DFT results

tetragonal ordered Co3Al0.5Ga0.5 (P4/mmm) by PBEsol → mean atomic volume 10.9 A^3/atom